DFT results

Calculations on the reaction SiCl(CH3)3* → SiCl(CH3)2* + CH3* on Ir(111) with r2SCAN+rVV10//rev-vdW-DF2 (remark: not checked against measurements) yield a ΔE_rxn (species adsorbed separately) of -1.21 eV. Calculations on the surface reaction CH3C(CH)O(ads) + O(ads) → CH3C(C)O(ads) + OH(ads) on Ru(10-15) with r2SCAN+rVV10//rev-vdW-DF2 (remark: not checked against measurements) yield a ΔE_rxn (species adsorbed separately) of -0.48 eV. Calculations on the reaction O-H* + O-SiH2(NEt2)* → (O)2SiH2* + HNEt2 (later ligand exchange; following O-H* + SiH2(NEt2)2 → O-SiH2(NEt2)* + HNEt2; the grafted Si is bonded to one O of the surface) on hydroxylated α-Al2O3(0001) surface (15.3 bridging OH nm⁻²) (1.37 nm² surface cell) with ωB97M-V//r2SCAN+rVV10 (remark: not checked against measurements) yield a reaction energy to separated products at the most favorable site found of 0.55 eV and a reaction energy with products still adsorbed of 0.55 eV. With RPBE//rev-vdW-DF2, we obtain for the reaction Mo(N(CH3)2)3* → Mo(N(CH3)2)2* + N(CH3)2* on Mo/N-terminated β-Mo2N(001) (remark: this method puts whole depositions too far uphill) a ΔE_rxn (species adsorbed separately) of 0.38 eV. With optB88-vdW//rev-vdW-DF2, we obtain for the reaction Rh(CH2CHCHCH2)(Cp)* + O* → Rh(CH2CHCHCH2)* + cyclo[CH(O)CHCHCHCH]* on Rh(111) (remark: this method puts whole depositions too far uphill) a ΔE_rxn (species adsorbed separately) of 0.38 eV. Calculations on the reaction O-H* + Hf(NMe2)4 → O-Hf(NMe2)3* + HNMe2 (Hf(NMe2)4 = tetrakis(dimethylamido)hafnium) at a full inhibitor layer of acetic acid (bound by AcOH + OH* → C2H3O2* + H2O; 3.4 per nm²), less one molecule per cell, on OH-terminated amorphous SiO2 (4.1 OH nm⁻²) (1.45 nm² supercell) with HSE06-D3(BJ)//r2SCAN+rVV10 (remark: not checked against measurements; one patch of a glass that a learned potential made; the slab has a lower form) yield an adsorbed-product state energy with respect to the isolated reactants of -2.29 eV and a reaction energy from the separated reactants to the separated products of -1.46 eV. With r2SCAN+rVV10, we obtain for the reaction HfCp(OMe)3 → Hf(C5H5)(OMe)2* + OMe* (HfCp(OMe)3 = (cyclopentadienyl)trimethoxohafnium) on Mo(110) (clean surface) (1.12 nm² supercell) (remark: not checked against measurements) an annealed-surface reaction energy, separated reactants to adsorbed products of -3.52 eV. With optB88-vdW//r2SCAN+rVV10, we obtain for the reaction [C4H9S]* + MoO2Cl2 → Cl* + [C4H9S]MoO2Cl at a full inhibitor layer of butanethiol (bound by BuSH + OH* → C4H9S* + H2O; 3.0 per nm²), less one molecule per cell, on hydroxylated monoclinic ZrO2(-111), with 4.5 bridging OH per nm² (1.33 nm² cell) (remark: not checked against measurements) a reaction energy from the separated reactants to the separated products of 0.23 eV. Calculations on the reaction Ti(CH3)Cl* → Ti(CH3)* + Cl* on Al-terminated γ-TiAl(110) with optB88-vdW//rev-vdW-DF2 (remark: this method puts whole depositions too far uphill) yield a ΔE_rxn (species adsorbed separately) of 0.92 eV. Calculations on the reaction Ru(chd)(CO)3 → Ru(CO)3* + chd* (Ru(chd)(CO)3 = tricarbonyl(1,3-cyclohexadiene)ruthenium) on Cu(111) (clean surface) (0.88 nm² supercell) with rev-vdW-DF2//r2SCAN+rVV10 (remark: not checked against measurements) yield an annealed-surface reaction energy, separated reactants to adsorbed products of -1.11 eV. Calculations on the reaction O-[C4H12NSi]* + MoO2Cl2 → O-MoOCl2(O[C4H12NSi])* at a full inhibitor layer of bis(dimethylamino)dimethylsilane (bound by SiMe2(NMe2)2 + H* → SiC4H12N* + C2H7N; 2.0 per nm²) on (0001) surface of β-Si3N4 with 6.0 OH and 6.0 NH groups per square nanometre (1.50 nm² supercell) with rev-vdW-DF2//r2SCAN+rVV10 (remark: not checked against measurements; the slab has a lower form) yield an adsorbed-product state energy with respect to the isolated reactants of -0.40 eV. Calculations on the reaction AlH(Cp)* → Al(Cp)* + H* on Al-terminated θ-CuAl2(001) with r2SCAN+rVV10//rev-vdW-DF2 (remark: this method puts whole depositions too far uphill) yield a ΔE_rxn (species adsorbed separately) of 0.31 eV. With RPBE//rev-vdW-DF2, we obtain for the elementary step *C2H2 → *CHC + *H on the Ni/Si-terminated (010) facet of NiSi in the cell setting with b < a < c (remark: not checked against measurements) a ΔE_rxn (species adsorbed separately) of 0.74 eV. Calculations on the reaction O-H* + Hf(NMe2)4 → O-Hf(NMe2)3* + HNMe2 (Hf(NMe2)4 = tetrakis(dimethylamido)hafnium) at a full inhibitor layer of acetylacetone (enol) (bound by Hacac + OH* → C5H7O2* + H2O; 3.1 per nm²) on OH-terminated amorphous Ta2O5 (4.7 OH nm⁻²) (1.27 nm² supercell) with optB88-vdW//r2SCAN+rVV10 (remark: not checked against measurements; one patch of a glass that a learned potential made; the separated products may be too high; the slab has a lower form) yield a reaction energy from the separated reactants to the separated products of -1.81 eV. Calculations on the reaction O-H* + O-HfBr3* → (O)2HfBr2* + HBr (later ligand exchange; following O-H* + HfBr4 → O-HfBr3* + HBr; the grafted Hf is bonded to two O and one OH of the surface) on hydroxylated m-HfO2(-111), OH_t = 2.3 nm⁻² and OH_br = 2.3 nm⁻² (t = terminal, br = bridging) (1.31 nm² surface cell) with r2SCAN+rVV10 (remark: not checked against measurements) yield a reaction energy to separated products at the most favorable site found of 1.91 eV. With r2SCAN+rVV10, we obtain for the reaction Cl* + H* → HCl(g) (recombinative desorption) at the two atoms of one dimer (Ge-Cl and Ge-H) on otherwise clean 1 ML Ge/Si(001)-(2×1) (2.36 nm² surface cell) (remark: not checked against measurements) a reaction energy ΔE_r to the isolated products of 1.96 eV, a reaction energy with products still adsorbed of 1.62 eV and an energy of desorption of the gaseous product of 0.34 eV.